First-principles data

[transition-state theory on HSE06-D3(BJ)//r²SCAN+rVV10 with a ωB97M-V cluster correction] otherwise H-covered Si(001)-2×1, reaction SiH3CH3(g) → SiH3* + CH3* (dissociative adsorption) at the two atoms of one dimer (bare Si and bare Si), 2.36 nm² cell (remark: r2SCAN+rVV10 missed its lab check on barriers): log10 of the surface reaction rate constant in s⁻¹, starting from the adsorbed state, at 800 °C = 6.2, log10 of the surface reaction rate constant in s⁻¹, starting from the adsorbed state, at 1000 °C = 7.2
[transition-state theory on rev-vdW-DF2//r²SCAN+rVV10] otherwise H-covered Si(001)-2×1, with one Ge atom in the nearest like top site that isn't bonded to the site, reaction SiHCl3(g) → SiHCl2* + Cl* (dissociative adsorption) at the two atoms of one dimer (bare Si and bare Si), 2.36 nm² cell (remark: r2SCAN+rVV10 missed its lab check on barriers): log10 of the surface reaction rate constant in s⁻¹, starting from the adsorbed state, at 800 °C = 10.9, log10 of the surface reaction rate constant in s⁻¹, starting from the adsorbed state, at 1000 °C = 11.0
[transition-state theory on rev-vdW-DF2//r²SCAN+rVV10] non-crystalline SiO2 with 4.1 surface OH per nm², reaction O-H* + Si(nPr)Cl3 → O-Si(nPr)Cl2* + HCl (first ligand exchange), 1.45 nm² cell (remark: r2SCAN+rVV10 missed its lab check on barriers; a higher saddle may lie on the way; one patch of a glass that a learned potential made): log10 of the surface reaction rate constant in s⁻¹, starting from the adsorbed state, at 300 °C = 0.6, log10 of the surface reaction rate constant in s⁻¹, starting from the adsorbed state, at 400 °C = 2.2